Computed values

rutile-type ruthenium dioxide, (100) face, film 11.2 angstroms in thickness
functional: PBEsol
mean distance to the closest neighbouring atom: 1.918 Å
slab thickness d between the centres of the outermost atoms: 10.88 Å
shortest interatomic contact: 1.888 Å

SrAl4 (I4/mmm), (100) face, film 8.9 angstroms in thickness
functional: PBE
mean distance to the closest neighbouring atom: 2.815 Å
slab thickness d between the centres of the outermost atoms: 6.994 Å
shortest interatomic contact: 2.628 Å

B2 LaHg, (110) face, film 11.1 angstroms in thickness
functional: PBE
mean distance to the closest neighbouring atom: 3.307 Å
slab thickness d between the centres of the outermost atoms: 8.252 Å
shortest interatomic contact: 3.248 Å

TiSiC2 (R3m), (11-20) face, film 9.6 angstroms in thickness
functional: PBE
mean distance to the closest neighbouring atom: 1.901 Å
slab thickness d between the centres of the outermost atoms: 8.250 Å
shortest interatomic contact: 1.814 Å